Computed values

Crystal, Space group, Method, Result
Ca₄GeBi, "C2/c, No. 15", r2SCAN, ħω_p 2.06 eV; RMS Fermi velocity 4.99 ×10⁵ m/s; product of electrical resistivity ρ and carrier mean free path λ 66.6 ×10⁻¹⁶ Ω m²; minimum unscreened plasma frequency 0.48 eV; highest plasma frequency ωp in any direction 3.47 eV; best-axis ρλ 24.9 ×10⁻¹⁶ Ω m²
Ni₅Zn₂Ga, "I4/mmm, No. 139", r2SCAN, ħω_p 4.20 eV; RMS Fermi velocity 3.71 ×10⁵ m/s; product of electrical resistivity ρ and carrier mean free path λ 11.5 ×10⁻¹⁶ Ω m²; minimum unscreened plasma frequency 3.78 eV; highest plasma frequency ωp in any direction 4.93 eV; best-axis ρλ 8.74 ×10⁻¹⁶ Ω m²
Fr₂EuF₄, "I4/mmm, No. 139", r2SCAN, ħω_p 1.07 eV; RMS Fermi velocity 1.58 ×10⁵ m/s; product of electrical resistivity ρ and carrier mean free path λ 168 ×10⁻¹⁶ Ω m²; minimum unscreened plasma frequency 0.98 eV; highest plasma frequency ωp in any direction 1.10 eV; best-axis ρλ 147 ×10⁻¹⁶ Ω m²
Ba4Zn6F19, I23, r2SCAN, ħω_p 1.98 eV; RMS Fermi velocity 5.71 ×10⁵ m/s; product of electrical resistivity ρ and carrier mean free path λ 71.9 ×10⁻¹⁶ Ω m²
TeSe, "I4/m, No. 87", r2SCAN+rVV10, ħω_p 5.99 eV; RMS Fermi velocity 10.3 ×10⁵ m/s; product of electrical resistivity ρ and carrier mean free path λ 15.9 ×10⁻¹⁶ Ω m²; minimum unscreened plasma frequency 2.24 eV; highest plasma frequency ωp in any direction 9.88 eV; best-axis ρλ 6.47 ×10⁻¹⁶ Ω m²
Ti₄WC₄N, "R-3m, No. 166", r2SCAN, ħω_p 4.77 eV; RMS Fermi velocity 5.12 ×10⁵ m/s; product of electrical resistivity ρ and carrier mean free path λ 12.0 ×10⁻¹⁶ Ω m²; minimum unscreened plasma frequency 4.64 eV; highest plasma frequency ωp in any direction 4.84 eV; best-axis ρλ 11.5 ×10⁻¹⁶ Ω m²
Ba2Mg12Ag5, R-3m, r2SCAN, ħω_p 3.41 eV; RMS Fermi velocity 4.75 ×10⁵ m/s; product of electrical resistivity ρ and carrier mean free path λ 22.6 ×10⁻¹⁶ Ω m²; minimum unscreened plasma frequency 3.08 eV; highest plasma frequency ωp in any direction 3.98 eV; best-axis ρλ 17.5 ×10⁻¹⁶ Ω m²
α-yttrium trialuminide, -, r2SCAN, ħω_p 4.41 eV; RMS Fermi velocity 6.73 ×10⁵ m/s; product of electrical resistivity ρ and carrier mean free path λ 18.0 ×10⁻¹⁶ Ω m²; minimum unscreened plasma frequency 3.54 eV; highest plasma frequency ωp in any direction 5.78 eV; best-axis ρλ 10.9 ×10⁻¹⁶ Ω m²